Calculated properties

We ran RPBE+D3 on a (110)-oriented surface of AuLiGa (F-43m) (slab thickness = 6.4 Å) (remark: doubtful) and found that its DOS near EF (about ±0.2 eV) is 0.360 states/eV per atom. When a (11-20)-oriented surface of PtSeTe (P3m1) (slab thickness = 5.9 Å) is calculated with PBE, the DOS near EF (about ±0.2 eV) is 0.331 states/eV per atom. We ran PBE on Pt2S2SeTe (P3m1) and found that its DOS near EF (about ±0.2 eV) is 0.246 states/eV per atom. We ran PBEsol on a (0001)-oriented surface of LiZn3 (P6_3/mmc) (slab thickness = 8.6 Å) and found that its DOS near EF (about ±0.2 eV) is 0.287 states/eV per atom.